Relaxed structures from a DFT study of these cases:
- an O vacancy with added F near the interface of Al-doped HfO2/SiO2 on Si(001)
- an O vacancy near the interface of Al-doped HfO2/SiO2 on Si(001)

They can include metastable forms and reference structures, such as a clean host or a free molecule. Learned potentials proposed many of the starting structures, and made any amorphous part.

A periodic cell (Al4FH4Hf30O129Si122, net moment 1 μB), relaxed in r2SCAN:
290
Lattice="10.8885 0 0 0 10.8885 0 1.0586 -0.7859 38.2747" pbc="T T T"
O 2.986 2.792 0.133
Si 9.408 9.188 0.287
Si 1.964 1.55 0.399
Si 9.964 4.246 0.458
Si 1.232 6.499 0.52
Si 7.261 6.915 0.545
Si 6.468 0.762 0.563
Si 4.821 9.931 0.633
Si 4.111 3.842 0.654
Si 0.235 2.608 1.665
Si 0.114 8.13 1.735
Si 8.329 10.772 1.692
Si 5.652 2.581 1.846
Si 2.885 5.426 1.829
Si 8.421 5.362 1.834
Si 5.697 8.12 1.816
Si 3.004 10.847 1.78
Si 9.728 1.271 3.026
Si 1.549 3.98 3.138
Si 7.032 3.989 3.13
Si 4.284 6.779 3.136
Si 1.564 9.47 3.051
Si 4.272 1.297 3.248
Si 9.726 6.765 3.196
Si 7.067 9.43 3.202
Si 0.21 -0.059 4.428
Si 5.672 -0.082 4.53
Si 8.407 2.637 4.46
Si 2.908 2.673 4.547
Si 0.213 5.37 4.496
Si 5.657 5.381 4.466
Si 2.913 8.133 4.473
Si 8.385 8.089 4.575
Si 7.037 1.305 5.846
Si 4.302 4.041 5.849
Si 1.58 6.744 5.835
Si 9.768 9.479 5.848
Si 1.542 1.291 5.859
Si 9.733 4.015 5.852
Si 6.996 6.725 5.884
Si 4.278 9.464 5.87
Si 2.921 -0.054 7.225
Si 8.396 -0.052 7.193
Si 0.202 2.664 7.222
Si 5.663 2.67 7.196
Si 2.95 5.405 7.196
Si 8.374 5.37 7.229
Si 0.22 8.102 7.198
Si 5.636 8.101 7.23
Si 1.593 4.043 8.549
Si 4.303 1.319 8.574
Si 9.73 1.296 8.573
Si 7.005 4.015 8.581
Si 4.279 6.745 8.59
Si 9.743 6.758 8.579
Si 1.555 9.459 8.57
Si 7.022 9.492 8.552
Si 11.077 -0.074 9.928
Si 5.681 -0.035 9.936
Si 8.362 2.641 9.922
Si 2.935 2.686 9.925
Si 5.647 5.385 9.933
Si 11.142 5.406 9.921
Si 2.916 8.117 9.927
Si 8.371 8.144 9.922
Si 1.566 1.291 11.248
Si 9.767 4.001 11.204
Si 4.287 9.483 11.249
Si 4.297 4.031 11.31
Si 1.584 6.782 11.331
Si 6.992 6.791 11.256
Si 9.704 9.498 11.334
Si 7.037 1.307 11.35
Si 8.433 5.415 12.482
Si 2.958 -0.028 12.601
Si 11.062 2.609 12.594
Si 5.598 8.134 12.639
Si 5.668 2.685 12.682
Si 2.975 5.423 12.676
Si 11.086 8.155 12.678
Si 8.363 -0.052 12.775
Si 1.555 4.005 13.865
Si 7.071 4.149 13.884
Si 9.696 6.75 13.949
Si 4.309 1.302 14.027
Si 1.588 9.536 13.993
Si 9.745 1.324 14.138
Si 4.319 6.758 14.117
Si 6.921 9.466 14.077
Si 2.76 2.559 15.236
Si 10.879 5.131 15.161
Si 6.266 5.912 15.207
Si 7.904 7.651 15.159
Si 8.577 3.049 15.27
Si 0.608 0.281 15.386
Si 3.058 8.328 15.357
Si 5.286 10.553 15.439
O 9.756 4.09 15.738
O 1.664 1.461 15.779
O 4.172 9.419 15.841
H 3.373 3.24 16.405
O 0.811 5.666 16.452
O 7.749 2.69 16.634
H 8.257 7.963 16.564
O 2.3 7.798 16.71
O 6.244 5.416 16.777
O 5.717 0.275 16.877
O 11.211 10.521 16.867
Si 1.18 6.88 17.428
O 9.6 1.41 17.821
O 10.727 7.699 17.779
Si 8.224 2.195 18.097
O 4.066 5.398 18.128
Si 10.526 0.17 18.22
Si 5.646 5.692 18.239
Si 5.993 0.143 18.474
O 5.811 7.212 18.726
O 7.091 1.296 18.772
O 1.708 6.265 18.819
O 6.675 9.606 18.778
O 9.652 9.847 18.823
O 8.36 7.615 18.998
Si 9.836 8.248 19
O 8.513 3.376 19.162
Si 2.993 5.451 19.325
O 4.735 0.388 19.443
O 0.628 0.667 19.432
O 6.307 4.731 19.351
Si 6.892 8.164 19.442
O 2.639 3.906 19.725
Si 7.55 4.158 20.195
O 10.535 7.993 20.433
O 3.583 6.165 20.659
O 8.493 5.348 20.799
O 9.364 0.946 20.914
Si 10.992 0.773 20.955
O 6.775 8.141 21.054
Si 3.155 3.475 21.211
O 6.728 0.143 21.34
Hf 4.735 0.59 21.426
O 6.937 3.262 21.414
O 3.207 1.906 21.491
F 11.456 2.115 21.672
O 11.426 10.396 21.848
Si 8.187 0.414 21.859
Si 9.124 5.652 22.243
O 2.225 4.345 22.261
O 1.888 7.902 22.275
Hf 10.865 8.552 22.256
O 3.838 10.007 22.25
O 10.677 5.365 22.497
Hf 3.023 6.35 22.529
Al 7.604 8.425 22.515
O 8.776 9.84 22.512
O 8.992 7.273 22.669
O 8.032 1.304 23.23
O 5.215 1.554 23.34
O 8.171 4.789 23.273
Hf 6.759 2.957 23.369
Al 0.896 4.386 23.536
O 4.224 7.525 23.578
Hf 2.885 9.291 23.75
O 6.943 8.858 24.097
O 5.122 3.82 24.347
O 1.897 5.741 24.294
O 0.757 8.785 24.284
O 10.253 0.563 24.638
O 1.98 3.108 24.582
O 10.395 3.745 24.588
Hf 8.487 -0.313 24.679
O 2.69 0.308 24.68
Hf 3.818 2.132 24.777
Hf 8.756 5.003 25.241
O 6.922 6.106 25.303
Hf 5.575 7.826 25.283
Hf 11.19 2.051 25.429
O 7.512 3.34 25.362
O 3.967 9.173 25.502
O 10.179 6.262 25.773
O 7.541 0.775 25.897
O 4.305 6.21 25.988
O 9.257 9.264 26.029
Hf 2.471 5.196 26.11
Hf 10.983 8.122 26.056
Hf 5.703 4.666 26.158
O 4.446 1.226 26.48
O 3.832 3.697 26.613
Hf 2.982 -0.274 26.746
O 1.618 1.437 26.827
O 1.507 6.754 27.039
O 0.949 4.225 27.132
O 6.345 8.451 27.067
Hf 8.055 2.188 27.191
O 10.07 2.167 27.172
O 1.419 9.281 27.152
O 8.667 4.575 27.346
O 6.24 3.185 27.594
O 6.113 5.796 27.925
O 9.929 7.611 27.872
Hf 10.393 5.605 28
Hf 8.645 9.208 28.03
O 3.834 9.035 28.243
O 7.917 0.304 28.349
Hf 4.414 2.331 28.337
Hf 0.979 2.556 28.488
O 3.057 0.723 28.633
Hf 2.034 7.93 28.687
Hf 5.612 7.625 28.761
O 3.605 6.556 29.032
O 2.765 3.355 29.11
O 10.17 9.935 29.058
Hf 7.091 4.647 29.216
O 7.955 2.764 29.431
O 7.615 8.203 29.39
O 5.401 0.878 29.505
O 10.825 4.04 29.47
O 11.63 6.549 29.613
O 5.209 3.823 29.843
O 8.899 5.702 29.785
Hf 3.845 -0.604 29.946
Hf 7.391 1.015 30.094
O 1.859 9.427 30.143
Hf 3.598 4.969 30.241
O 11.701 1.476 30.282
O 6.436 6.259 30.468
O 5.039 8.637 30.505
Hf 10.925 -0.457 30.741
Al 8.069 7.041 30.772
Hf 10.916 5.306 31.044
O 8.906 0.156 31.148
O 1.959 4.811 31.454
O 3.802 -0.103 31.832
O 6.548 0.266 31.845
O 4.032 6.111 31.826
Al 1.204 2.165 31.9
O 9.459 6.581 32.049
O 7.473 8.215 32.03
O 10.087 9.133 32.23
Hf 5.418 7.599 32.289
O 10.866 3.434 32.359
O 0.922 7.033 32.533
O 11.452 0.63 32.628
O 2.745 2.447 32.634
Si 5.139 -0.02 32.697
Hf 7.97 9.992 32.765
Si 10.37 7.67 32.905
O 7.266 3.43 33.134
O 6.271 6.035 33.225
Hf 2.542 5.997 33.258
O 5.652 9.449 33.282
O 3.505 7.981 33.36
O 5.109 1.371 33.497
O 4.671 3.911 33.522
O 9.148 1.398 33.598
Si 3.928 2.47 33.714
Si 6.177 4.537 33.749
Si 10.676 0.914 34.031
Si 10.944 3.695 34.029
Si 8.283 2.705 34.201
O 1.056 4.895 34.218
O 10.099 7.952 34.499
O 11.401 2.23 34.645
O 9.408 3.835 34.559
O 3.464 -0.451 34.671
O 7.607 -0.483 34.688
Si 3.198 8.844 34.713
O 10.651 -0.376 34.978
O 3.476 5.844 35.006
O 1.617 8.606 34.984
O 3.494 2.105 35.248
O 6.596 4.559 35.295
O 7.475 2.042 35.421
Si 11.007 8.981 35.432
Si 7.067 0.515 35.846
Si 3.867 0.628 35.851
O 4.043 8.21 35.932
O 5.458 0.455 36.153
Si 3.909 6.634 36.327
Si 6.374 4.941 36.824
O 5.313 6.147 36.952
O 10.856 8.884 37.026
O 2.897 0.241 37.105
O 7.843 0.23 37.237
H 10.364 2.912 37.516
O 7.762 5.415 37.466
O 2.803 6.519 37.485
H 5.608 8.834 37.49
O 5.849 3.623 37.568
O 1.25 4.573 38.243
O 9.378 7.232 38.254

A periodic cell (Al4FH4Hf30O129Si122, net moment 1 μB), relaxed in r2SCAN:
290
Lattice="10.8885 0 0 0 10.8885 0 1.0586 -0.7859 38.2747" pbc="T T T"
O 3.003 2.793 0.138
Si 9.415 9.192 0.288
Si 1.977 1.555 0.407
Si 9.98 4.244 0.467
Si 1.244 6.501 0.529
Si 7.27 6.915 0.544
Si 6.475 0.764 0.564
Si 4.832 9.929 0.64
Si 4.125 3.846 0.661
Si 0.253 2.61 1.679
Si 0.126 8.135 1.74
Si 8.34 10.777 1.694
Si 2.899 5.429 1.838
Si 8.434 5.362 1.836
Si 5.713 8.121 1.823
Si 3.018 10.849 1.786
Si 5.666 2.583 1.853
Si 9.745 1.268 3.034
Si 7.051 3.987 3.138
Si 4.304 6.778 3.145
Si 1.581 9.469 3.059
Si 1.569 3.981 3.15
Si 9.741 6.764 3.201
Si 7.085 9.431 3.208
Si 4.29 1.296 3.256
Si 0.229 -0.061 4.438
Si 5.692 -0.082 4.54
Si 8.429 2.637 4.47
Si 0.233 5.372 4.506
Si 5.679 5.381 4.475
Si 2.934 8.133 4.482
Si 2.929 2.672 4.559
Si 8.405 8.091 4.583
Si 1.605 6.743 5.847
Si 1.565 1.288 5.87
Si 7.061 1.303 5.857
Si 4.328 4.038 5.861
Si 9.757 4.012 5.864
Si 7.02 6.723 5.894
Si 4.301 9.461 5.881
Si 9.791 9.477 5.859
Si 2.946 -0.057 7.237
Si 8.421 -0.054 7.207
Si 0.228 2.662 7.236
Si 5.691 2.669 7.208
Si 2.98 5.404 7.209
Si 8.4 5.369 7.241
Si 0.245 8.1 7.211
Si 5.662 8.099 7.243
Si 4.331 1.316 8.584
Si 9.758 1.292 8.59
Si 1.623 4.041 8.561
Si 7.036 4.012 8.596
Si 4.314 6.739 8.609
Si 9.772 6.754 8.593
Si 1.583 9.454 8.585
Si 7.051 9.487 8.566
Si 11.107 -0.079 9.945
Si 5.711 -0.037 9.947
Si 8.394 2.641 9.941
Si 2.969 2.685 9.937
Si 0.284 5.4 9.935
Si 2.945 8.108 9.941
Si 8.402 8.139 9.938
Si 5.688 5.381 9.956
Si 9.805 3.996 11.229
Si 1.596 1.294 11.258
Si 4.335 4.023 11.327
Si 1.616 6.77 11.349
Si 7.042 6.781 11.286
Si 4.317 9.48 11.254
Si 7.068 1.305 11.365
Si 9.736 9.49 11.353
Si 8.495 5.412 12.529
Si 2.987 -0.027 12.602
Si 11.1 2.604 12.621
Si 5.632 8.132 12.641
Si 5.706 2.681 12.708
Si 3.007 5.406 12.694
Si 11.12 8.144 12.697
Si 8.399 -0.05 12.789
Si 1.602 3.982 13.903
Si 7.123 4.135 13.916
Si 4.335 1.287 14.037
Si 9.773 6.738 14.014
Si 1.615 9.544 13.991
Si 4.35 6.756 14.113
Si 6.957 9.462 14.076
Si 9.785 1.315 14.165
Si 10.97 5.112 15.245
Si 6.307 5.926 15.188
Si 7.95 7.658 15.162
Si 2.784 2.512 15.277
Si 8.64 3.045 15.314
Si 3.078 8.329 15.338
Si 0.621 0.245 15.431
Si 5.314 10.535 15.434
O 1.686 1.417 15.832
O 9.82 4.083 15.787
O 4.204 9.4 15.842
H 3.405 3.187 16.443
O 0.937 5.571 16.557
H 8.253 7.981 16.576
O 7.843 2.663 16.684
O 2.272 7.818 16.665
O 6.284 5.454 16.76
O 5.739 0.267 16.868
O 11.191 10.449 16.889
Si 1.245 6.864 17.467
O 10.707 7.55 17.783
O 9.597 1.276 17.941
O 4.133 5.285 18.143
Si 8.261 2.137 18.155
Si 5.684 5.711 18.219
Si 10.529 0.02 18.29
Si 5.971 0.149 18.472
O 5.732 7.245 18.704
O 7.045 1.317 18.781
O 6.674 9.623 18.798
O 1.911 6.444 18.879
O 9.666 9.677 18.876
O 8.283 7.535 18.998
Si 9.803 8.071 19.015
O 8.555 3.31 19.229
O 6.432 4.81 19.314
Si 3.079 5.437 19.345
O 4.673 0.389 19.395
Si 6.841 8.164 19.437
O 0.652 0.416 19.51
O 2.455 3.963 19.602
Si 7.597 4.167 20.197
O 10.497 7.647 20.408
O 3.79 5.927 20.723
O 8.591 5.307 20.815
F 11.446 2.929 20.94
O 9.4 0.89 20.974
Si 2.125 3.265 21
O 6.701 8.157 21.049
Si 11.018 0.467 21.072
O 6.621 0.362 21.298
Hf 4.607 0.705 21.358
O 3.084 2.049 21.35
O 6.86 3.366 21.414
Si 8.1 0.496 21.841
O 11.229 9.92 21.809
O 2.114 4.377 22.21
O 2.067 7.67 22.235
Hf 10.987 8.045 22.24
O 3.765 10.085 22.213
Si 9.075 5.695 22.284
Al 7.514 8.471 22.518
O 8.529 9.936 22.538
O 10.669 5.622 22.635
Hf 3.245 6.188 22.582
O 8.881 7.303 22.674
O 7.985 1.406 23.22
O 5.098 1.653 23.282
O 8.156 4.796 23.286
Hf 6.703 3.011 23.353
Al 0.885 4.456 23.593
O 4.333 7.524 23.589
Hf 2.923 9.224 23.717
O 6.903 8.855 24.138
O 5.049 3.928 24.297
O 2.019 5.677 24.336
O 0.868 8.621 24.263
O 1.908 3.022 24.454
Hf 8.476 -0.289 24.619
O 10.254 0.558 24.579
O 10.369 3.78 24.563
O 2.698 0.273 24.662
Hf 3.747 2.145 24.751
Hf 8.738 5.034 25.267
O 6.922 6.127 25.326
Hf 5.597 7.853 25.331
Hf 11.155 2.054 25.384
O 7.437 3.386 25.359
O 3.968 9.167 25.503
O 10.184 6.292 25.728
O 7.527 0.801 25.856
O 4.315 6.258 26.048
Hf 10.96 8.165 26.046
O 9.247 9.299 25.991
Hf 5.694 4.669 26.151
Hf 2.501 5.28 26.201
O 4.42 1.249 26.46
O 3.807 3.716 26.591
Hf 2.969 -0.268 26.711
O 1.604 1.467 26.777
O 10.043 2.182 27.141
O 0.943 4.249 27.109
O 1.448 6.791 27.072
O 6.399 8.494 27.118
Hf 8.025 2.182 27.171
O 1.4 9.306 27.153
O 8.666 4.594 27.335
O 6.218 3.194 27.592
O 9.844 7.606 27.831
O 6.108 5.803 27.927
Hf 10.388 5.632 27.995
Hf 8.569 9.198 27.992
O 3.826 9.034 28.244
O 7.881 0.317 28.326
Hf 4.388 2.334 28.319
Hf 0.955 2.571 28.454
O 3.028 0.731 28.607
Hf 2.015 7.962 28.702
Hf 5.607 7.628 28.785
O 3.566 6.546 29.021
O 10.114 9.918 29.041
O 2.745 3.367 29.088
Hf 7.069 4.648 29.222
O 7.938 2.77 29.423
O 10.819 4.065 29.448
O 7.597 8.216 29.419
O 5.372 0.886 29.49
O 11.581 6.592 29.614
O 5.191 3.825 29.844
O 8.873 5.701 29.798
Hf 3.827 -0.585 29.931
Hf 7.367 1.022 30.079
O 1.836 9.454 30.135
Hf 3.58 4.97 30.244
O 11.667 1.49 30.252
O 6.409 6.27 30.468
O 5.007 8.641 30.51
Hf 10.879 -0.445 30.709
Al 8.049 7.046 30.784
Hf 10.888 5.322 31.037
O 8.877 0.171 31.136
O 1.933 4.829 31.44
O 3.778 -0.092 31.819
O 6.522 0.272 31.83
O 4.009 6.12 31.824
Al 1.179 2.17 31.875
O 7.447 8.218 32.044
O 9.439 6.591 32.054
O 10.056 9.146 32.219
O 10.844 3.443 32.339
Hf 5.394 7.607 32.298
O 0.902 7.052 32.526
O 11.428 0.638 32.604
O 2.719 2.459 32.619
Si 5.114 -0.009 32.685
Hf 7.944 10.002 32.759
Si 10.351 7.688 32.9
O 7.242 3.431 33.128
O 6.247 6.038 33.226
Hf 2.518 6.012 33.255
O 5.628 9.464 33.279
O 3.488 7.991 33.36
O 5.082 1.381 33.484
O 4.648 3.918 33.522
O 9.128 1.4 33.587
Si 3.9 2.478 33.705
Si 6.156 4.539 33.748
Si 10.661 0.919 34.012
Si 10.923 3.7 34.01
Si 8.264 2.708 34.192
O 1.033 4.902 34.201
O 9.389 3.84 34.544
O 10.084 7.968 34.495
O 11.385 2.237 34.623
O 7.593 -0.48 34.684
O 3.444 -0.444 34.672
Si 3.184 8.851 34.717
O 10.647 -0.365 34.967
O 3.453 5.856 35.003
O 1.605 8.606 34.989
O 3.472 2.11 35.239
O 6.585 4.557 35.292
O 7.464 2.044 35.416
Si 10.995 8.992 35.43
Si 7.055 0.519 35.844
Si 3.853 0.637 35.849
O 4.036 8.217 35.931
O 5.445 0.464 36.144
Si 3.902 6.639 36.324
Si 6.374 4.948 36.822
O 5.31 6.151 36.938
O 10.845 8.898 37.024
O 2.894 0.252 37.111
O 7.833 0.233 37.234
H 10.386 2.906 37.525
O 7.763 5.429 37.46
O 2.808 6.523 37.491
H 5.617 8.831 37.496
O 5.858 3.632 37.576
O 1.266 4.572 38.252
O 9.393 7.23 38.258

A periodic cell (Al4FH4Hf30O129Si122, net moment 1 μB), relaxed in r2SCAN:
290
Lattice="10.8885 0 0 0 10.8885 0 1.0586 -0.7859 38.2747" pbc="T T T"
O 2.997 2.781 0.137
Si 9.417 9.18 0.282
Si 1.974 1.539 0.403
Si 9.976 4.237 0.462
Si 1.242 6.492 0.519
Si 6.48 0.757 0.555
Si 4.121 3.839 0.643
Si 7.271 6.907 0.555
Si 4.834 9.923 0.632
Si 0.248 2.599 1.67
Si 0.124 8.123 1.735
Si 8.34 10.765 1.688
Si 5.665 2.577 1.838
Si 2.897 5.419 1.827
Si 8.435 5.354 1.84
Si 5.709 8.115 1.822
Si 3.018 10.837 1.781
Si 9.741 1.259 3.027
Si 1.565 3.971 3.139
Si 7.045 3.977 3.132
Si 4.298 6.769 3.138
Si 1.578 9.458 3.052
Si 4.288 1.291 3.245
Si 9.741 6.756 3.2
Si 7.082 9.424 3.204
Si 0.223 -0.072 4.43
Si 5.686 -0.09 4.532
Si 8.421 2.624 4.463
Si 2.923 2.662 4.548
Si 0.229 5.359 4.499
Si 5.67 5.37 4.468
Si 2.927 8.121 4.476
Si 8.398 8.08 4.578
Si 1.596 6.731 5.841
Si 1.557 1.277 5.86
Si 7.053 1.292 5.851
Si 4.317 4.028 5.853
Si 9.749 4.001 5.855
Si 7.01 6.712 5.886
Si 4.294 9.452 5.872
Si 9.783 9.466 5.851
Si 2.936 -0.068 7.228
Si 8.411 -0.068 7.199
Si 0.217 2.649 7.226
Si 5.679 2.657 7.199
Si 2.966 5.39 7.202
Si 8.389 5.355 7.233
Si 0.233 8.088 7.203
Si 5.651 8.087 7.234
Si 4.32 1.304 8.576
Si 9.745 1.28 8.578
Si 1.609 4.027 8.555
Si 7.022 3.999 8.587
Si 4.298 6.728 8.597
Si 9.758 6.742 8.584
Si 1.57 9.443 8.574
Si 7.04 9.472 8.558
Si 5.699 -0.051 9.935
Si 11.091 -0.092 9.932
Si 8.377 2.624 9.931
Si 2.957 2.671 9.931
Si 5.669 5.369 9.943
Si 11.153 5.385 9.926
Si 2.929 8.095 9.931
Si 8.385 8.12 9.934
Si 1.582 1.276 11.245
Si 9.779 3.984 11.219
Si 4.307 9.463 11.241
Si 4.322 4.014 11.321
Si 1.597 6.756 11.335
Si 7.014 6.763 11.28
Si 9.72 9.479 11.34
Si 7.052 1.288 11.358
Si 8.451 5.384 12.524
Si 2.978 -0.048 12.585
Si 11.084 2.593 12.597
Si 5.61 8.117 12.641
Si 5.692 2.667 12.7
Si 2.991 5.401 12.683
Si 11.098 8.128 12.682
Si 8.376 -0.074 12.781
Si 1.581 3.976 13.878
Si 7.093 4.111 13.94
Si 4.317 1.275 14.019
Si 9.724 6.73 13.982
Si 1.615 9.512 13.97
Si 9.768 1.303 14.134
Si 4.325 6.748 14.119
Si 6.934 9.441 14.083
Si 2.768 2.511 15.249
Si 10.931 5.116 15.189
Si 6.253 5.891 15.222
Si 7.909 7.623 15.171
Si 8.635 3.018 15.314
Si 0.623 0.235 15.361
Si 3.067 8.322 15.367
Si 5.298 10.54 15.434
O 1.673 1.407 15.796
O 9.805 4.076 15.756
O 4.186 9.409 15.86
H 3.383 3.181 16.42
O 0.88 5.619 16.488
H 8.246 7.96 16.572
O 7.907 2.619 16.721
O 2.279 7.81 16.711
O 6.148 5.401 16.785
O 11.204 10.411 16.811
O 5.735 0.309 16.852
Si 1.192 6.866 17.451
O 10.685 7.61 17.772
O 9.849 1.417 17.967
Si 10.58 0.011 18.206
Si 8.395 2.091 18.167
O 4.011 5.154 18.206
Si 5.574 5.548 18.273
Si 6.051 0.104 18.434
O 7.345 1.03 18.718
O 6.467 9.461 18.693
O 9.557 9.763 18.726
O 1.766 6.323 18.855
O 5.705 7.035 18.864
O 8.254 7.547 18.939
Si 9.742 8.159 18.962
O 8.548 3.235 19.296
O 6.308 4.53 19.277
O 4.869 0.546 19.431
Si 2.913 5.318 19.37
Si 6.792 8.079 19.436
O 0.761 0.212 19.453
O 2.271 3.841 19.677
Si 7.514 4.061 20.221
O 10.419 7.882 20.398
O 3.569 5.885 20.734
O 8.377 5.319 20.802
Si 11.087 0.169 20.97
O 6.75 8.184 21.045
O 9.64 0.942 21.112
Si 2.289 3.144 21.12
F 0.97 2.162 21.224
O 6.885 0.206 21.31
Hf 4.902 0.75 21.41
O 6.855 3.199 21.443
O 3.524 2.226 21.461
Si 8.319 0.455 21.916
O 1.832 7.945 22.113
O 1.045 -0.387 22.223
Si 9.02 5.671 22.235
Hf 10.787 8.599 22.18
O 3.93 10.167 22.169
O 2.014 4.268 22.254
O 10.568 5.377 22.488
Hf 2.89 6.378 22.513
Al 7.557 8.474 22.515
O 8.813 9.847 22.572
O 8.9 7.283 22.658
O 8.088 1.337 23.272
O 8.098 4.791 23.279
O 5.267 1.544 23.415
Hf 6.762 2.963 23.425
O 4.109 7.584 23.459
Hf 2.761 9.473 23.532
Al 0.771 4.457 23.573
O 6.874 8.918 24.078
O 0.68 8.744 24.218
O 5.1 3.857 24.319
O 1.803 5.8 24.251
O 2.62 0.44 24.626
O 10.328 3.77 24.61
Hf 8.445 -0.309 24.731
O 10.223 0.56 24.711
O 1.953 3.229 24.67
Hf 3.803 2.181 24.78
Hf 5.413 7.889 25.193
Hf 8.673 5.067 25.256
O 6.875 6.146 25.283
O 7.482 3.379 25.39
O 3.82 9.247 25.353
Hf 11.156 2.076 25.451
O 10.111 6.286 25.845
O 7.505 0.815 25.916
O 4.236 6.219 25.893
Hf 10.994 8.132 26.007
Hf 5.655 4.719 26.143
Hf 2.414 5.171 26.059
O 9.221 9.251 26.065
O 4.41 1.256 26.462
O 3.808 3.726 26.608
Hf 2.928 -0.244 26.692
O 1.576 1.462 26.841
O 1.526 6.788 26.97
O 6.119 8.465 26.973
O 1.369 9.333 27.104
Hf 8.024 2.235 27.208
O 10.041 2.21 27.183
O 0.915 4.27 27.169
O 8.612 4.608 27.359
O 6.202 3.224 27.589
O 6.057 5.831 27.902
Hf 10.356 5.633 28.013
O 10.077 7.693 27.952
Hf 8.768 9.285 28.082
O 3.754 9.073 28.204
Hf 4.386 2.356 28.329
O 7.924 0.335 28.357
Hf 0.944 2.575 28.509
O 3.037 0.748 28.61
Hf 1.966 7.96 28.64
Hf 5.547 7.67 28.699
O 3.572 6.612 28.996
O 2.732 3.378 29.096
O 10.25 10.08 29.057
Hf 7.046 4.69 29.197
O 7.614 8.235 29.298
O 7.907 2.803 29.435
O 5.385 0.915 29.494
O 10.769 4.034 29.493
O 11.677 6.495 29.609
O 8.885 5.751 29.745
O 5.16 3.883 29.826
Hf 3.807 -0.582 29.921
Hf 7.372 1.042 30.094
O 1.836 9.442 30.149
Hf 3.537 5.015 30.198
O 0.838 1.52 30.321
O 6.428 6.306 30.447
O 5.025 8.678 30.459
Al 8.059 7.088 30.715
Hf 10.957 -0.404 30.789
O 8.901 0.177 31.148
Hf 10.907 5.307 31.052
O 1.947 4.786 31.473
O 3.792 -0.074 31.812
O 6.539 0.295 31.84
O 4.008 6.13 31.793
Al 1.212 2.219 31.933
O 9.454 6.613 32.018
O 7.469 8.253 31.975
Hf 5.411 7.61 32.239
O 10.098 9.156 32.23
O 10.849 3.461 32.394
O 0.917 7.031 32.529
Si 5.126 -0.005 32.681
O 11.457 0.671 32.656
O 2.745 2.467 32.681
Hf 7.961 10.013 32.75
Si 10.369 7.685 32.891
O 7.273 3.452 33.138
O 6.256 6.056 33.203
O 5.646 9.456 33.248
Hf 2.543 6 33.256
O 3.506 7.984 33.35
O 5.105 1.373 33.506
O 4.682 3.923 33.544
O 9.147 1.421 33.617
Si 3.939 2.483 33.742
Si 6.183 4.562 33.745
Si 10.673 0.94 34.058
Si 10.933 3.721 34.064
Si 8.276 2.726 34.216
O 1.051 4.919 34.243
O 10.096 7.964 34.487
O 9.397 3.855 34.593
O 7.6 -0.474 34.677
O 3.467 -0.447 34.669
O 11.392 2.256 34.681
Si 3.2 8.847 34.705
O 10.652 -0.362 34.989
O 3.481 5.85 35.002
O 1.616 8.615 34.972
O 3.511 2.109 35.275
O 6.616 4.597 35.289
O 7.456 2.052 35.424
Si 11.006 8.987 35.425
Si 7.066 0.518 35.842
Si 3.873 0.622 35.857
O 4.039 8.215 35.93
O 5.461 0.442 36.163
Si 3.912 6.639 36.324
Si 6.375 4.949 36.822
O 5.316 6.156 36.953
O 10.859 8.875 37.02
O 2.901 0.23 37.11
O 7.853 0.228 37.229
H 10.374 2.902 37.523
O 5.837 3.624 37.548
O 7.761 5.404 37.484
O 2.807 6.515 37.483
H 5.618 8.821 37.49
O 1.262 4.563 38.245
O 9.389 7.221 38.257
